crystal  system  theory  remark  contact hyperfine parameter for O-17 [MHz]  ¹⁷O HFC tensor principal value of least magnitude [MHz]  ¹⁷O hyperfine principal value (intermediate in magnitude) [MHz]  largest-magnitude principal component of the oxygen-17 hyperfine interaction [MHz]
amorphous InGaZnO$_4$ generated with a cooling rate of 3 K/ps  O atom (neighbours Zn at 1.95 Å (which has 4 O), Ga at 2.03 Å (5 O), In at 2.15 Å (3 O), In at 2.15 Å (6 O); 3.32 Å from the defect) at an O vacancy (charge +1; the missing O was bonded to 1 In, 1 Ga and 2 Zn; nearest metals In at 1.7 Å, Ga at 2.0 Å, Zn at 2.3 Å, Zn at 2.6 Å and Ga at 3.5 Å)  LAK on r2SCAN geometries  not checked against measurements; a learned potential made the glass; this form is never the stable one in HSE06  -21.5  -13.2  -13.3  -38.2